Crystal	Space group	Method	Calculated band gap [eV]
hexagonal YGaO$_{3}$	P6$_{3}$cm	HSE06	4.74
Sr3CdO4	Cmmm	r²SCAN	2.70